{"formula": "AsTeSe", "sg": "No. 12", "xc": "r2SCAN+rVV10", "net magnetic moment μ [Bohr magnetons per atom]": 0.00}
{"formula": "LaPd3Te4", "sg": "Pm-3n", "xc": "r2SCAN", "net magnetic moment μ [Bohr magnetons per atom]": 0.00}
{"formula": "Mo5Nb3", "sg": "No. 123", "xc": "r2SCAN", "net magnetic moment μ [Bohr magnetons per atom]": 0.00}
{"formula": "Bi2Pd2Li", "sg": "No. 71", "xc": "r2SCAN", "net magnetic moment μ [Bohr magnetons per atom]": 0.00}
{"formula": "Rh2PaY", "sg": "No. 11", "xc": "r2SCAN", "net magnetic moment μ [Bohr magnetons per atom]": 0.00}
{"formula": "LaLiO2", "sg": "No. 14", "xc": "r2SCAN", "net magnetic moment μ [Bohr magnetons per atom]": 0.00}
{"formula": "Pa2LaO6", "sg": "No. 164", "xc": "HSE06", "remark": "the magnetic order is undecided", "net magnetic moment μ [Bohr magnetons per atom]": 0.11}
{"formula": "ZrCuRbTe3", "sg": "No. 63", "xc": "r2SCANh", "net magnetic moment μ [Bohr magnetons per atom]": 0.00}
{"formula": "Ir3Li5", "sg": "No. 69", "xc": "r2SCAN", "net magnetic moment μ [Bohr magnetons per atom]": 0.00}
{"formula": "Hf2LiN3", "sg": "No. 63", "xc": "r2SCAN", "net magnetic moment μ [Bohr magnetons per atom]": 0.00}
{"formula": "Zr8Hf7CrO32", "sg": "No. 121", "xc": "PBE0", "remark": "the magnetic order is undecided", "net magnetic moment μ [Bohr magnetons per atom]": 0.04}
{"formula": "Ga4Rh5Fe", "sg": "No. 166", "xc": "r2SCAN", "net magnetic moment μ [Bohr magnetons per atom]": 0.00}
{"formula": "layered perovskite TiLaKO4", "xc": "r2SCAN+rVV10", "net magnetic moment μ [Bohr magnetons per atom]": 0.00}
{"formula": "YKS2", "sg": "No. 166", "xc": "r2SCAN+rVV10", "net magnetic moment μ [Bohr magnetons per atom]": 0.00}
{"formula": "Ti3MnSr4O12", "sg": "No. 229", "xc": "r2SCAN+U", "net magnetic moment μ [Bohr magnetons per atom]": 0.00}
{"formula": "PtCd15Hg16O16Se16", "sg": "No. 1", "xc": "r2SCAN", "net magnetic moment μ [Bohr magnetons per atom]": 0.00}
{"formula": "WBa2O3F4", "sg": "No. 9", "xc": "r2SCAN+rVV10", "net magnetic moment μ [Bohr magnetons per atom]": 0.00}
{"formula": "Ga3Zr5", "sg": "No. 193", "xc": "r2SCAN", "net magnetic moment μ [Bohr magnetons per atom]": 0.15}
{"formula": "Ge8VAs7Te20", "sg": "No. 8", "xc": "r2SCAN+rVV10", "remark": "the magnetic order is undecided", "net magnetic moment μ [Bohr magnetons per atom]": 0.06}
{"formula": "In2Ta2NbS6", "sg": "P-62m", "xc": "r2SCAN+rVV10", "net magnetic moment μ [Bohr magnetons per atom]": 0.00}
{"formula": "Fe3Ba3N5", "sg": "No. 2", "xc": "r2SCAN", "net magnetic moment μ [Bohr magnetons per atom]": 0.00}
{"formula": "ordered Sr0.5Ca0.5HfO3", "sg": "No. 44", "xc": "r2SCAN", "net magnetic moment μ [Bohr magnetons per atom]": 0.00}
{"formula": "Al31MoSb8As24", "sg": "No. 8", "xc": "HSEsol", "remark": "the magnetic order is undecided", "net magnetic moment μ [Bohr magnetons per atom]": 0.05}
{"formula": "BeCd2O3", "sg": "No. 36", "xc": "r2SCANh", "net magnetic moment μ [Bohr magnetons per atom]": 0.00}
{"formula": "BiSc17Ir6O36", "sg": "P1", "xc": "r2SCANh", "net magnetic moment μ [Bohr magnetons per atom]": 0.00}
{"formula": "In2IrSm", "sg": "No. 63", "xc": "r2SCAN+rVV10", "remark": "4f moments left out", "net magnetic moment μ [Bohr magnetons per atom]": 0.00}
{"formula": "TiMoC2", "sg": "P63/mmc", "xc": "r2SCAN", "net magnetic moment μ [Bohr magnetons per atom]": 0.00}
{"formula": "HfPbS3", "sg": "No. 62", "xc": "r2SCAN+rVV10", "net magnetic moment μ [Bohr magnetons per atom]": 0.00}
{"formula": "CrCa15Sr8Sb16", "sg": "No. 8", "xc": "HSEsol", "net magnetic moment μ [Bohr magnetons per atom]": 0.10}
{"formula": "Bi2Se2S", "sg": "Pnma", "xc": "HSE06+D3", "net magnetic moment μ [Bohr magnetons per atom]": 0.00}
{"formula": "Bi2Se3O9", "sg": "No. 14", "xc": "r2SCAN", "net magnetic moment μ [Bohr magnetons per atom]": 0.00}
{"formula": "Ta31Li32SbO64", "sg": "No. 187", "xc": "r2SCAN", "net magnetic moment μ [Bohr magnetons per atom]": 0.00}